| compound | space group | system | method | remark | surface energy [J/m2] |
|---|---|---|---|---|---|
| W4Rh5Zn | P4/mmm | (110) surface, 7.8 Å film | r²SCAN+SOC | doubtful: it includes the strain energy of another functional's geometry | 3.07 |
| orthorhombic europic fluoride | - | (100) slab, 9.9 Å thick film | DFT (PBEsol) | - | 0.88 |
| CaV2O6 | C2/c | (001) surface, 8.3 Å film | MS-PBEl | doubtful: it includes the strain energy of another functional's geometry | 0.46 |
| TiCoGe | Pnma | (100) surface, 12.3 Å film | DFT (r2SCAN) | - | 2.23 |
| Ta-Nb compound Ta9Nb2 | C2/m, monoclinic | (110) slab, 8.9 Å thick film | DFT (PBEsol) | - | 2.79 |
| BaAuAl2Ge (barium gold aluminum germanide) | I4mm, tetragonal | (100) slab, 8.9 Å thick film | DFT (PBEsol) | - | 0.96 |
| Zn3Mg2S4Te | R3m, rhombohedral | (11-20) slab, 7.9 Å thick film | DFT (r2SCAN) | - | 0.34 |
| Cs2PoI6 | Fm-3m, cubic | (111) slab, 6.8 Å thick film | DFT (r2SCAN) | - | 0.06 |
| La8Al2Ge (lanthanum aluminum germanide) | C2/m, monoclinic | (010) slab, 7.8 Å thick film | DFT (PBEsol) | - | 0.92 |
| Ga5As3Sb2 | I-4m2, tetragonal | (100) slab, 6.2 Å thick film | MS-PBEl | doubtful: it includes the strain energy of another functional's geometry | 0.56 |
| Fe-Pd-Au compound Fe2Pd6Au | Fmmm, orthorhombic | (010) slab, 11.4 Å thick film | EAM (force field) | - | 1.57 |
| Y4AlSe2 (yttrium aluminum selenide) | Cmcm, orthorhombic | (110) slab, 7.6 Å thick film | DFT (PBEsol) | - | 1.14 |
| Y-Fe-Co compound Y2FeCo3 | P6_3/mmc, hexagonal | (10-10) slab, 8.8 Å thick film | HISS | doubtful: it includes the strain energy of another functional's geometry | 0.76 |
| Ni-Cu compound Ni8Cu3 | C2/m, monoclinic | (100) slab, 11.3 Å thick film | DFT (r2SCAN) | doubtful | 2.54 |
| Nb-Cu compound NbCu2 | P6_3/mmc, hexagonal | (10-10) slab, 8.4 Å thick film | r²SCAN+SOC | doubtful: it includes the strain energy of another functional's geometry | 2.05 |
| Al6PAs5 | C2, monoclinic | (100) slab, 12.0 Å thick film | vdW-DF-cx | doubtful: it includes the strain energy of another functional's geometry | 0.95 |
| D024 TiPt3 | P63/mmc | (0001) surface, 4.5 Å film | r²SCAN+D3(BJ)-ATM+SOC | - | 2.12 |
| Mg-Pt compound MgPt8 | I4/mmm, tetragonal | (110) slab, 11.7 Å thick film | rev-vdW-DF2 | doubtful: it includes the strain energy of another functional's geometry | 2.21 |
| KCuH2 (potassium copper hydride) | C2/m, monoclinic | (110) slab, 8.3 Å thick film | HISS | doubtful: it includes the strain energy of another functional's geometry | 0.37 |
| Co-Pt-Pd-Ni compound Co4Pt3Pd2Ni | P4/mmm, tetragonal | (110) slab, 3.8 Å thick film | hybrid DFT (HSE06) | doubtful: it includes the strain energy of another functional's geometry | 1.80 |
| Ru-Al compound RuAl12 | Im-3, cubic | (001) slab, 3.7 Å thick film | PET-OMat-S (machine-learned potential) | - | 1.08 |
| YCaSeS | R3m, rhombohedral | (11-20) slab, 7.9 Å thick film | DFT (PBEsol) | - | 1.05 |
| scandium(II) oxide (ScO) | R-3m, rhombohedral | (11-20) slab, 6.6 Å thick film | DFT (r2SCAN) | - | 1.16 |
| Cu5Ge (copper germanide) | C2/m, monoclinic | (100) slab, 15.3 Å thick film | r²SCAN+SOC | doubtful: it includes the strain energy of another functional's geometry | 1.51 |
| AgCd2AlSe4 | I-42m | (100) surface, 15.0 Å film | hybrid DFT (HSE06) | - | 0.52 |
| Ti-Ta-Ru-Al compound TiTa2Ru5Al2 | P4/mmm, tetragonal | (110) slab, 8.7 Å thick film | HISS | doubtful: it includes the strain energy of another functional's geometry | 2.97 |
| Ni-Ag-Cu compound NiAgCu2 | R3m, rhombohedral | (11-20) slab, 5.3 Å thick film | MACE-MPA-0 (machine-learned potential) | - | 1.22 |
| Y-Pd-Au compound YPd3Au4 | I4/mmm, tetragonal | (100) slab, 10.2 Å thick film | DFT (PBEsol) | - | 1.39 |
| Nb2WSi2 | P4/mbm | (100) surface, 13.1 Å film | r²SCAN+SOC | - | 2.51 |
| LaRh2P2 (lanthanum rhodium phosphide) | P4/nmm, tetragonal | (100) slab, 12.5 Å thick film | vdW-DF3-opt2 | doubtful: it includes the strain energy of another functional's geometry | 1.28 |
| Ba-Pt compound BaPt | P6_3/mmc, hexagonal | (11-20) slab, 10.0 Å thick film | PET-OMat-S (machine-learned potential) | - | 0.49 |
| Ta-Pd compound TaPd3 | Pmmn, orthorhombic | (001) slab, 9.7 Å thick film | DFT (r2SCAN) | - | 1.84 |